Formula; Symmetry; System; Theory; Remark; Hole mass (harmonic mean over directions) [m_e]
Bi4PO4I; C2/m; +1% (010) biaxial strain; PBEsol; doubtful: the gap is so narrow that the bands may be inverted; 0.463
MgCd3Zn2S6; P3m1; -; PBE+D3(BJ); -; 0.504